Calculated properties

amorphous Ta52Hf48 oxide was studied in r2SCAN+rVV10 (remark: a learned potential made the glass), where its phonon heat capacity C$_{v}$(100 K) in the harmonic approximation equals 0.121 kJ/(kg K), its phonon heat capacity C$_{v}$(150 K) in the harmonic approximation equals 0.178 kJ/(kg K), its phonon heat capacity C$_{v}$(200 K) in the harmonic approximation equals 0.222 kJ/(kg K), its phonon heat capacity C$_{v}$(250 K) in the harmonic approximation equals 0.255 kJ/(kg K), its phonon heat capacity C$_{v}$(300 K) in the harmonic approximation equals 0.281 kJ/(kg K) and its phonon heat capacity C$_{v}$(400 K) in the harmonic approximation equals 0.314 kJ/(kg K). Within r2SCAN, amorphous Fe79B11Si10 (remark: a learned potential made the glass) is found to have a phonon heat capacity C$_{v}$(100 K) in the harmonic approximation of 0.236 kJ/(kg K), a phonon heat capacity C$_{v}$(150 K) in the harmonic approximation of 0.337 kJ/(kg K), a phonon heat capacity C$_{v}$(200 K) in the harmonic approximation of 0.396 kJ/(kg K), a phonon heat capacity C$_{v}$(250 K) in the harmonic approximation of 0.431 kJ/(kg K), a phonon heat capacity C$_{v}$(300 K) in the harmonic approximation of 0.454 kJ/(kg K) and a phonon heat capacity C$_{v}$(400 K) in the harmonic approximation of 0.479 kJ/(kg K). Within r2SCAN+rVV10, a-B$_{0.15}$C$_{0.61}$H$_{0.24}$ (2.814 g/cm3) (remark: a learned potential made the glass; the glass is under strong stress) is found to have a phonon heat capacity C$_{v}$(100 K) in the harmonic approximation of 0.0818 kJ/(kg K), a phonon heat capacity C$_{v}$(150 K) in the harmonic approximation of 0.215 kJ/(kg K), a phonon heat capacity C$_{v}$(200 K) in the harmonic approximation of 0.385 kJ/(kg K), a phonon heat capacity C$_{v}$(250 K) in the harmonic approximation of 0.576 kJ/(kg K), a phonon heat capacity C$_{v}$(300 K) in the harmonic approximation of 0.771 kJ/(kg K) and a phonon heat capacity C$_{v}$(400 K) in the harmonic approximation of 1.14 kJ/(kg K). a-Ge$_{50}$Sb$_{20}$Te$_{30}$ was studied in r2SCAN+rVV10 (remark: a learned potential made the glass), where its phonon heat capacity C$_{v}$(500 K) in the harmonic approximation equals 0.248 kJ/(kg K) and its phonon heat capacity C$_{v}$(600 K) in the harmonic approximation equals 0.250 kJ/(kg K).